At the DFT-r2SCAN level, Ba6Sr23 (Fm-3m, #225) shows a theoretical band gap of 0.00 eV.
At the DFT-r2SCAN level, monoclinic bismuth trioxide shows a r2SCAN gap without the coupling of 2.76 eV. In the lab, Bi2O3 (P21/c) shows a band gap of 2.8 eV (approximate).
At the DFT-r2SCAN level, AgCuO2 (C2/m, #12) shows a permittivity at 633 nm (ε1) of 1.7 and a permittivity at 633 nm (ε2) of 8.1.
According to DFT-r2SCAN, YbMnGe (P-62m, #189) has a permittivity at 633 nm (ε1) of 9.7 and a permittivity at 633 nm (ε2) of 20.
According to r²SCAN+rVV10, C16H16BLiO20 (I-4) has an elastic constant (C16) of 0.8 GPa.
At the r²SCAN+rVV10 level, dry ice (carbon dioxide) shows a field gradient Vzz (C) of -3.60 ×10²¹ V/m², a field gradient's asymmetry (C) of 0.00, a field gradient Vzz (O) of 7.36 ×10²¹ V/m², a field gradient's asymmetry (O) of 0.00, a quadrupole coupling size (O) of 4.56 MHz and a highest NQR line (O) of 1.37 MHz.
At the DFT-r2SCAN level, ordered Zn4As2.5P0.5 (F-43m, #216) shows a mean Bader basin volume (Zn) of 15.8 Å³, a mean Bader basin volume (As) of 25.8 Å³ and a mean Bader basin volume (P) of 27.9 Å³.
At the r²SCAN+rVV10 level, Rb2LaYTe4 (P2/m, #10) shows an energy above hull of 7 meV/atom, a cohesive energy of 4.23 eV/atom, a density of 4.88 g/cm³ and a formation energy with spin-orbit coupling of -1.688 eV/atom.
According to DFT-r2SCAN, Pu2H3Cl (P-3m1) has an electrons per atom (filled shells, Pu 6d) of 1.7, a band centre from the Fermi level (filled shells, Pu 6d) of -4.81 eV, an electrons per atom (filled shells, Pu 5f) of 5.7, a band centre from the Fermi level (filled shells, Pu 5f) of -0.86 eV, an electrons per atom (filled shells, H 1s) of 1.0 and a band centre from the Fermi level (filled shells, H 1s) of -5.26 eV.
According to r²SCAN+rVV10 shifted to the HSE06 gap, K3Er3NpS8 (R-3m) has a refractive index at long wavelengths of 2.09, an electronic permittivity of 4.36, a refractive index at 589 nm of 2.16, a birefringence at long wavelengths of 0.140, a birefringence at 589 nm of 0.170 and a Abbe number of 19.
According to DFT-r2SCAN, Mg2NiSn (P6_3/mmc, #194) has an absorption of a small sphere in water (400 to 700 nm) of 12 μm²/μm³ and an absorption of a small sphere in water (700 to 1350 nm) of 4.5 μm²/μm³.
According to r²SCAN+rVV10, C7H4Ag3O5P (P2_1/c, #14) has an energy above hull of 256 meV/atom, a cohesive energy of 5.07 eV/atom and a density of 3.98 g/cm³.